Simulation summary

GGA-PBEsol predicts that K3NbO2Se2 in Fmm2 has an incompressibility of 15 GPa.
HSE06 hybrid DFT gives BaZn2Sb2(11-20) surface in No. 164 (6.8-Å-thick slab) a CBM depth below vacuum of 2.75 eV.
HSE06 hybrid DFT predicts that Ba3Ti2InO9 in No. 164 has a D(E) averaged from about 0.4 eV below to about 0.4 eV above EF of 0.220 states/eV per atom, a near-EF spin polarization of -86.97 % and a maximum site-projected spin moment of 0.276 Bohr magnetons.
HSE06 hybrid DFT predicts that a B-for-P substitution (B_P) in orthorhombic WP (site fraction 1/16) has a D(E) averaged from about 0.4 eV below to about 0.4 eV above EF of 0.302 states/eV per atom.